Calculated properties

| Formula | Space group | Case | Method | Remark | Result |
|---|---|---|---|---|---|
| tantalum disulfide | #166 | - | HSE06+D3(BJ) | - | density of states within about 0.4 eV of the Fermi energy 0.346 states/eV per atom |
| KLiNb2O6 (potassium lithium niobium oxide) | #146 | - | PBEsol | - | formation energy from the elements -2.61 eV/atom |
| Sc5Au4In | P4/mmm | (101) surface, 6.6 Å film | HSE06 | - | theoretical band gap 0.00 eV |
| intermetallic Cu7Al3(1 1 0) surface | #12 | 14.3-Å-thick slab | rMS-RPBEl | - | density of states within about 0.2 eV of the Fermi energy 0.290 states/eV per atom |
| ordered HfAs0.5P0.5(11-20) surface | #160 | 10.9-Å-thick slab | r²SCAN | - | average nearest-neighbour interatomic distance 2.541 Å; slab thickness between the outermost nuclei 9.560 Å; minimum nearest-neighbour distance 2.421 Å |
| intermetallic TiPdNiAl(1 1 0) surface | #216 | 6.4-Å-thick slab | r²SCAN | - | surface energy 1.70 J m-2 |
| BaPd2Sb2 (barium palladium antimonide) | #129 | - | r²SCAN | - | density of states within about 0.4 eV of the Fermi energy 0.500 states/eV per atom |
| intermetallic LaNiCu2 | #194 | - | PET-OMat-S (machine-learned potential) | - | elastic tensor component C44 15.61 GPa; Poisson's ratio (Hill) 0.379 |
| CsPbBiCl6 | P312 | (11-20) surface, 7.3 Å film | r²SCAN | - | electron affinity (EA) 3.08 eV |
| SrMgRh2Ge2 (strontium magnesium rhodium germanide) | #99 | - | r²SCAN | - | lattice parameter a 4.099 Å; unit cell dimension c 7.349 Å |
| geikielite (magnesium titanate) | #148 | silver incorporated on the magnesium sublattice (Ag_Mg), site fraction 1/8 | r²SCAN | - | lattice parameter a 5.079 Å; unit cell dimension c 14.00 Å; average of the 6 shortest interatomic distances from the doping site 2.234 Å; ΔV_atom/V_atom 1.839 % |
| tetracalcium trialuminate | #217 | antimony incorporated on the calcium sublattice (Sb_Ca), site fraction 1/8 | LDA | doubtful: it includes the strain energy of another functional's geometry | substitutional energy 6.30 eV |
| intermetallic BaRhPtIn2 | #129 | - | optB88-vdW | - | density of states within about 0.2 eV of the Fermi energy 0.472 states/eV per atom |
| L12 Ir3Sc | - | neutral iridium vacancy (V_Ir), simulation box of 32 atoms | PBEsol | - | density of states within about 0.4 eV of the Fermi energy 0.903 states/eV per atom |
| CaY3Ni8 | Cm | Fe substituting for Ni (site 3 of 4), 1 in 24 | r²SCAN | - | density of states within about 0.4 eV of the Fermi energy 0.705 states/eV per atom; spin polarization around the Fermi energy -15.21 %; total magnetic moment per cell 3.885 Bohr magnetons; largest local magnetic moment (spin contribution) 2.874 Bohr magnetons |
| KTlO (potassium thallium oxide) | #12 | (0 1 0) surface, 3.6-Å-thick slab | PBEsol+D3(BJ) | - | theoretical Eg^dir 1.793 eV |
| intermetallic Pd4Bi3 | #139 | - | PBEsol | - | lowest zone-center optical phonon frequency (negative if imaginary) 34.51 cm^-1 |
| Rb2ZrCl4Br2 | C2/m | - | optPBE-vdW | doubtful: it includes the strain energy of another functional's geometry | formation energy from the elements -2.14 eV/atom |
| Sc6Ge2PS3 | P-1 | Cl substituting for S (site 2 of 2), 1 in 9 | HSE06 | - | density of states within about 0.4 eV of the Fermi energy 0.214 states/eV per atom |
| BaAg2Bi2 | P4/nmm | (100) surface, 4.9 Å film | optB88-vdW | doubtful | density of states within about 0.2 eV of the Fermi energy 0.290 states/eV per atom |
| intermetallic CeRh2Sn2 | #129 | - | PBEsol | - | net spin moment 0.14 Bohr magnetons per atom |
| Mo3Si5C8 | #160 | phosphorus incorporated on the silicon sublattice (P_Si) (site 4 of 5), P doping level: 20% | HSE12 | - | density of states within about 0.4 eV of the Fermi energy 0.292 states/eV per atom |
| Hg6S5Te | #5 | arsenic incorporated on the sulfur sublattice (As_S) (site 3 of 3), site fraction 1/15 | LDA | doubtful: it includes the strain energy of another functional's geometry | substitutional energy 0.92 eV |
| NbYAsO | #129 | - | SevenNet-0 (machine-learned potential) | - | formation energy from the elements -1.74 eV/atom |